Formula, Space group, System, Theory, Remark, Result
BaCa2P2, P-3m1, "(10-11) surface, 7.2 Å film", HSE06, -, computed minimum direct band gap 2.305 eV
Ti-V compound TiV, "P4/nmm, #129", "(001) face, d_slab = 12.9 Å", PBEsol, -, N(E) within ~0.2 eV of E_F 1.574 states/eV per atom
Ti-Ta-Mn compound TiTa₄Mn₅, "P4/mmm, #123", "(110) face, d_slab = 6.4 Å", PBEsol, -, E_surf 3.14 J/m²
Au3Ag8, C2/m, "(100) surface, 4.4 Å film", PBEsol, -, computed band gap 0.00 eV
C₂SbSnZr₄, "P-6m2, #187", "(11-20) face, d_slab = 8.4 Å", r2SCAN, -, nearest-neighbor distance averaged over all atoms 2.415 Å; film thickness measured between the outermost atomic centers 7.734 Å; minimum distance between any two atoms 2.174 Å
Cl₂I₂In₂RbTl, "P2/m, #10", -, PBEsol0+SOC, -, isotropic shear modulus μ (Hill approximation) 6.05 GPa; E_VRH 16.23 GPa; highest Γ-point phonon frequency of the simulation cell 105.7 cm⁻¹; Hill-averaged Poisson ratio 0.342; isotropic aggregate V_P 2.360 km s⁻¹; transverse acoustic velocity v_T in polycrystalline form 1.156 km s⁻¹
C₄F₄N₄SSe₃Sn₄, "Pm, #6", -, B3LYP, -, computed band gap 3.75 eV
Ca-Ta-Ni-Pd compound Ca₂Ta₂Ni₁₁Pd, "I4/mmm, #139", -, N12, -, ΔE_f -0.15 eV atom⁻¹
ZrWCoSi₂ (zirconium tungsten cobalt silicide), "I-4m2, #119", -, PBEsol, -, N(E) within ~0.4 eV of E_F 0.868 states/eV per atom; spin polarization ratio near the Fermi energy -19.37 %; largest atomic spin magnetic moment 0.861 Bohr magnetons
SSe₃Si₂, "Cm, #8", "arsenic atom occupying a selenium lattice site (As_Se) (site 3 of 3), on 1 of 18 sublattice sites", HSE06+D3, -, computed max. energy gap near E_F 1.685 eV; computed energy gap between occupied and unoccupied states 1.685 eV; net μ_spin per cell 1 Bohr magnetons; largest atomic spin magnetic moment 0.376 Bohr magnetons
plutonium oxybromide, "P4/nmm, #129", "(100) face, d_slab = 4.0 Å", r2SCAN, doubtful: it includes the strain energy of another functional's geometry, E_surf 0.41 J/m²
BaF₅ISn₂, "Pmma, #51", "oxygen atom occupying a fluorine lattice site (O_F) (site 3 of 3), on 1 of 20 sublattice sites", HSE06, doubtful, net μ_spin per cell 0.000 Bohr magnetons; largest atomic spin magnetic moment 0.000 Bohr magnetons
CdCl₂OPb, "P2₁/c, #14", -, r2SCAN+rVV10, -, computed minimum direct band gap 3.665 eV
Mg₂InCr₃S₈ (magnesium indium chromium sulfide), "R-3m, #166", "zinc atom occupying a chromium lattice site (Zn_Cr), on 1 of 6 sublattice sites", PBEsol, not the ground state, net μ_spin per cell 14 Bohr magnetons; largest atomic spin magnetic moment 2.762 Bohr magnetons
Mn2Fe3Al3, Immm, "(010) surface, 5.9 Å film", PBEsol, doubtful, E_vac − E_F 4.95 eV
Br₆Cs₂Ge, "Fm-3m, #225", "(110) face, d_slab = 15.1 Å", HISS+SOC, -, VBM depth below vacuum 7.50 eV
Ta-Nb compound Ta₁₃Nb₃, "Amm2, #38", "neutral niobium-site vacancy (V_Nb) (next to 2 Nb and 6 Ta), 32-atom simulation cell, Ta-rich chemical potentials", HSE06, doubtful: it includes the strain energy of another functional's geometry, E_form 2.91 eV
V₂AuS₄ (vanadium gold sulfide), "Imm2, #44", "(110) face, d_slab = 9.2 Å", HSE12s, -, E_vac − E_F 4.95 eV
Sc-Pd compound Sc₃Pd₂, "P4/mmm, #123", "(110) face, d_slab = 9.2 Å", PBEsol, -, N(E) within ~0.2 eV of E_F 0.951 states/eV per atom
titanium trisulfide, "P2₁/m, #11", "iodine atom occupying a sulfur lattice site (I_S) (site 1 of 3), with 4.17% iodine", HSE06+D3(BJ), -, computed energy gap between occupied and unoccupied states 0.000 eV
Nb2MoSe6, C2/m, "sheet, 2 layers", HSE06+D3(BJ), -, E_vac − E_F 5.42 eV
Ti-Rh-Co-Zn compound TiRhCoZn, "F-43m, #216", -, r2SCAN, -, average volume per atom 12.9 A^3/atom
Ta3Al2C, P4132, "Ga substituting for Al, 1 in 8", MS1, -, energy of substitution 0.01 eV
As₂CuSe, "P3m1, #156", "lithium atom occupying a copper lattice site (Li_Cu), on 1 of 9 sublattice sites", HSE06+D3(BJ), -, N(E) within ~0.4 eV of E_F 0.395 states/eV per atom
Y-Co-Ni-Ga compound Y₂CoNi₃Ga₄, "P-4m2, #115", "neutral nickel-site vacancy (V_Ni) (4-fold site), supercell size: 30 atoms", r2SCAN, -, N(E) within ~0.4 eV of E_F 0.640 states/eV per atom
SrBi₂O₆ (strontium bismuth oxide), "P6₃/mcm, #193", "(10-11) face, d_slab = 8.8 Å", PET-OMat-S (machine-learned potential), -, E_surf 0.95 J/m²
arsenic trioxide, -, sheet, PBEsol, -, E_vac − E_CBM 2.41 eV
BaPd₂Ge (barium palladium germanide), "P6₃/mmc, #194", "(11-20) face, d_slab = 6.6 Å", BLYP, -, E_vac − E_F 2.32 eV
Pt3Sn, P63/mmc, "(0001) surface, 6.9 Å film", PBEsol, -, N(E) within ~0.2 eV of E_F 1.009 states/eV per atom
HfZr₅GaSb₂ (hafnium zirconium gallium antimonide), "Amm2, #38", -, r2SCAN, -, calculated density 7.997 g/cm³; nearest-neighbor distance averaged over all atoms 2.862 Å; lattice parameter along the a axis 3.927 Å; unit cell dimension b 13.19 Å; c 7.602 Å; mean interatomic distance between hafnium and its 11 nearest neighbouring atoms 3.111 Å
AlBCu₂Se₄, "I-4, #82", "(100) face, d_slab = 10.8 Å", PET-MAD-S 1.6 (machine-learned potential), -, E_surf 0.87 J/m²
Mg₂N₄SiSn, "I-42m, #121", -, r2SCAN, -, lattice parameter along the a axis 4.511 Å; c 9.483 Å